According to DFT (PBEsol), Ta2NbGe6 (space group C222) has an average nearest-neighbor distance around Nb (CN = 10) of 2.777 Å.
According to DFT (PBE), Ti2NbVSi8 (space group C222) has an average nearest-neighbor distance around Nb (CN = 10) of 2.702 Å.
According to DFT (PBEsol), TaNb2Ge6 (space group C222) has an average nearest-neighbor distance around Nb (CN = 10) of 2.778 Å.
According to r2SCAN meta-GGA, Ti2NbVGe8 (space group C222) has an average nearest-neighbor distance around Nb (CN = 10) of 2.797 Å.